{"formula": "amorphous Ga-Zn oxide (Ga:Zn = 1:5)", "case": "Zn atom (bonded to 3 O; to 4 O without the defect; 2.28 Å from the defect) at an O vacancy with one H 2.8 Å away (charge -1; as H on metal; the missing O was bonded to 1 Ga and 2 Zn; the metals nearest to the vacant site are Zn at 1.5 Å, Ga at 1.6 Å, Zn at 1.9 Å, Zn at 3.2 Å and Zn at 3.5 Å)", "xc": "HSE06 on r2SCAN geometries", "remark": "such values missed their lab check; a learned potential made the glass; metals trap two of the electrons, and in HSE06 such forms are almost never as stable as charge +1", "nuclear quadrupole coupling constant C_Q of ⁶⁷Zn [MHz]": 46.5}